First-principles data

Calculations on Ga2BNP2 [Cm] with optPBE-vdW yield a me* of 0.36 m0.
Calculations on MgCd2Zn2Se5 [Imm2] with WC yield a me* of 0.10 m0.
Calculations on Ca3ZnO4 [Cmmm] with optB88-vdW yield a me* of 0.34 m0.
With PBEsol, we obtain for Ba2In2O5 [C2/m] a me* of 0.29 m0.
Calculations on Al3As3Si3SeS2 [P31m] with rev-vdW-DF2 (remark: doubtful) yield a me* of 0.46 m0.
Calculations on Mg2SiGeP4 [I-4] with r²SCAN (remark: doubtful) yield a me* of 0.38 m0.
Calculations on Ba2Ga2Al2Se3S5 [P1] with LDA yield a me* of 0.37 m0.
With PBEsol, we obtain for Al6P2AsSb3 [P3m1] (remark: doubtful: the gap is so narrow that the bands may be inverted) a me* of 0.37 m0.
With HSE06+D3(BJ), we obtain for NbS2F2 [P-1] a me* of 1.85 m0.
Calculations on NaLi2N9 [C2/m] with r²SCAN yield a me* of 1.34 m0.
Calculations on Cd3In2GaP3Se3 [Cm] with HISS yield a me* of 0.11 m0.
With PBEsol+D3(BJ), we obtain for Ba2SrCaTe4 [Cmmm] (remark: doubtful) a me* of 0.29 m0.